DFT results

We ran r2SCAN on the Ti-V-Pd compound TiVPd (P4/nmm, no. 129) and found that its reflectance at 450 nm is 53 %, its reflectance at 550 nm is 56 %, its reflectance at 633 nm is 57 % and its reflectance at 650 nm is 57 %.
We ran r2SCAN on Cu6Zn2Si (C2/m) and found that its reflectance at 450 nm is 53 %, its reflectance at 550 nm is 63 %, its reflectance at 633 nm is 73 % and its reflectance at 650 nm is 74 %.
When yttrium cobalt tin germanide (YCo4Sn2Ge4) (I-42m, no. 121) is calculated with r2SCAN, the reflectance at 450 nm is 50 %, the reflectance at 550 nm is 53 %, the reflectance at 633 nm is 52 % and the reflectance at 650 nm is 51 %.
When the Sc-Nb-In compound Sc6NbIn5 (Cmmm, no. 65) is calculated with r2SCAN, the reflectance at 450 nm is 50 %, the reflectance at 550 nm is 52 %, the reflectance at 633 nm is 54 % and the reflectance at 650 nm is 55 %.
When the Y-Hf-Ru compound Y3HfRu4 (P4/mmm, no. 123) is calculated with r2SCAN, the reflectance at 450 nm is 37 %, the reflectance at 550 nm is 44 %, the reflectance at 633 nm is 49 % and the reflectance at 650 nm is 50 %.
We ran r2SCAN on BaSrCa2Pd (P4/mmm) and found that its reflectance at 450 nm is 49 %, its reflectance at 550 nm is 49 %, its reflectance at 633 nm is 54 % and its reflectance at 650 nm is 55 %.
We ran r2SCAN on HfAg4Zn5 (P4/mmm) and found that its reflectance at 450 nm is 48 %, its reflectance at 550 nm is 61 %, its reflectance at 633 nm is 80 % and its reflectance at 650 nm is 82 %.
When Dy6FeTe2 (P-62m) is calculated with r2SCAN+rVV10, the reflectance at 450 nm is 39 %, the reflectance at 550 nm is 50 %, the reflectance at 633 nm is 46 % and the reflectance at 650 nm is 47 %.